Calculated properties

CsRbNiF6 (F-43m)
functional: PBEsol
lattice constant a: 8.665 Å

GaAlPSb (R3m), (11-20)-oriented surface, 6.2 Å thick film
functional: revPBE
remark: doubtful: it includes the strain energy of another functional's geometry
surface energy: 0.5 J/m²